Calculated properties

## Hf2Al (100) in I4/mcm, d_slab = 13.5 Å
r2SCAN results
average nearest-neighbor distance: 2.754 Å
film thickness (nucleus to nucleus): 11.58 Å
minimum interatomic distance: 2.621 Å